Simulation summary

[r2SCAN] CuO8P2Zn2 [#108]: volumetric mass density = 3.56 g/cm3, decomposition energy (negative if stable) = 40 meV/atom, E_coh per atom = 4.75 eV/atom
[r2SCAN+rVV10] HfNb2O7 [#15]: volumetric mass density = 6.52 g/cm3, decomposition energy (negative if stable) = 16 meV/atom, E_coh per atom = 7.21 eV/atom
[r2SCAN+rVV10] CoNi2P2S2Zn2 [#25]: volumetric mass density = 4.95 g/cm3, decomposition energy (negative if stable) = 220 meV/atom, E_coh per atom = 4.00 eV/atom, density of states at the Fermi energy = 0.47 per eV per atom
[r2SCAN] CrFeGe [#59]: volumetric mass density = 7.44 g/cm3, decomposition energy (negative if stable) = 145 meV/atom, E_coh per atom = 3.91 eV/atom, density of states at the Fermi energy = 0.31 per eV per atom
[r2SCAN] Mg3VO4 [Cmmm]: volumetric mass density = 4.12 g/cm3, decomposition energy (negative if stable) = 18 meV/atom, E_coh per atom = 5.42 eV/atom
[r2SCAN+rVV10] GeTaS4 [P21/m]: volumetric mass density = 5.32 g/cm3, decomposition energy (negative if stable) = 62 meV/atom, E_coh per atom = 4.86 eV/atom, density of states at the Fermi energy = 0.19 per eV per atom
[r2SCAN+rVV10] CrS4Zn2 [#1]: volumetric mass density = 3.95 g/cm3, decomposition energy (negative if stable) = 68 meV/atom, E_coh per atom = 3.66 eV/atom, density of states at the Fermi energy = 0.04 per eV per atom
[r2SCAN+rVV10] Sc3AsSe6 [C2/m]: volumetric mass density = 4.53 g/cm3, decomposition energy (negative if stable) = 4 meV/atom, E_coh per atom = 4.70 eV/atom
[optB86b-vdW] Cu2GeS6Sb2 [#8]: volumetric mass density = 4.03 g/cm3, decomposition energy (negative if stable) = 72 meV/atom
[r2SCAN] rocksalt zirconium(IV) carbide: volumetric mass density = 6.56 g/cm3, decomposition energy (negative if stable) = -65 meV/atom, E_coh per atom = 7.65 eV/atom, density of states at the Fermi energy = 0.13 per eV per atom; vs expt.: density = 6.7 g/cm³ (fcc), cohesive energy = 360 kcal/mol
[r2SCAN+rVV10] Ag3Co3Sb4 [#12]: volumetric mass density = 9.22 g/cm3, decomposition energy (negative if stable) = 111 meV/atom, E_coh per atom = 3.54 eV/atom, density of states at the Fermi energy = 0.45 per eV per atom
[r2SCAN] FMnMoNaO4 [#15]: volumetric mass density = 3.82 g/cm3, decomposition energy (negative if stable) = 13 meV/atom, E_coh per atom = 5.12 eV/atom
[r2SCAN] lithium metaborate [#9]: volumetric mass density = 2.89 g/cm3, decomposition energy (negative if stable) = -25 meV/atom, E_coh per atom = 5.92 eV/atom; vs expt.: LiBO2 (phase not stated): density = 2.18 g/cm³ (298 K, monoclinic)
[r2SCAN+U+rVV10] F7FeSe [#14]: volumetric mass density = 3.63 g/cm3, decomposition energy (negative if stable) = 26 meV/atom
[r2SCAN] Ga2GeMgMo2O10 [#13]: volumetric mass density = 5.80 g/cm3, E_coh per atom = 5.20 eV/atom
[r2SCAN+rVV10] O7WZr2 [#4]: volumetric mass density = 6.59 g/cm3, decomposition energy (negative if stable) = 33 meV/atom, E_coh per atom = 7.21 eV/atom
[r2SCAN] VFe [Fd-3m]: volumetric mass density = 7.23 g/cm3, E_coh per atom = 4.74 eV/atom, density of states at the Fermi energy = 0.321 per eV per atom
[r2SCAN+rVV10] GeTeS [P21/c]: volumetric mass density = 4.38 g/cm3, decomposition energy (negative if stable) = 2 meV/atom, E_coh per atom = 3.43 eV/atom; vs expt.: GeTeS (β): density = 4.7 g/cm³ (after shock compression)
[r2SCAN] CuHfO5V [#12]: volumetric mass density = 5.57 g/cm3, decomposition energy (negative if stable) = 69 meV/atom, E_coh per atom = 6.20 eV/atom
[r2SCAN+rVV10] PSe3Y [#176]: volumetric mass density = 5.62 g/cm3, decomposition energy (negative if stable) = 135 meV/atom, E_coh per atom = 4.22 eV/atom
[r2SCAN+rVV10] BiGaO2 [#2]: volumetric mass density = 8.00 g/cm3, decomposition energy (negative if stable) = 81 meV/atom, E_coh per atom = 4.37 eV/atom, density of states at the Fermi energy = 0.00 per eV per atom
[r2SCAN] GeIr2O5 [P1]: volumetric mass density = 10.55 g/cm3, decomposition energy (negative if stable) = 82 meV/atom, E_coh per atom = 5.17 eV/atom, density of states at the Fermi energy = 0.36 per eV per atom
[r2SCAN+rVV10] CO2Si2 [#160]: volumetric mass density = 3.42 g/cm3, decomposition energy (negative if stable) = 421 meV/atom, E_coh per atom = 6.15 eV/atom
[r2SCAN] BeO6Ta2 [#155]: volumetric mass density = 7.84 g/cm3, decomposition energy (negative if stable) = 85 meV/atom, E_coh per atom = 7.06 eV/atom
[r2SCAN] Al4SiC2 [R-3m]: volumetric mass density = 2.69 g/cm3, decomposition energy (negative if stable) = 140 meV/atom, E_coh per atom = 4.91 eV/atom, density of states at the Fermi energy = 0.17 per eV per atom
[r2SCAN+rVV10] bismuth orthoniobate [#14]: volumetric mass density = 7.23 g/cm3, E_coh per atom = 5.79 eV/atom; vs expt.: BiNbO4 (phase not stated): density = 7.297 g/cm³ (from XRD lattice parameters)
[r2SCAN+U] CrF2MnO [#2]: volumetric mass density = 4.00 g/cm3, decomposition energy (negative if stable) = 252 meV/atom
[r2SCAN] NaCoH4 [P4/mmm]: volumetric mass density = 2.97 g/cm3, decomposition energy (negative if stable) = 151 meV/atom, E_coh per atom = 2.55 eV/atom
[r2SCAN] FeGeMn2 [#119]: volumetric mass density = 7.63 g/cm3, E_coh per atom = 3.86 eV/atom, density of states at the Fermi energy = 0.441 per eV per atom
[r2SCAN+rVV10] Bi2Pd2Sn [#58]: volumetric mass density = 10.82 g/cm3, decomposition energy (negative if stable) = 24 meV/atom, E_coh per atom = 3.81 eV/atom, density of states at the Fermi energy = 0.40 per eV per atom
[r2SCAN] Ag5B2F12 [#2]: volumetric mass density = 5.26 g/cm3, decomposition energy (negative if stable) = 14 meV/atom, E_coh per atom = 3.97 eV/atom
[r2SCAN+rVV10] FeN6P3 [#72]: volumetric mass density = 3.82 g/cm3, E_coh per atom = 4.88 eV/atom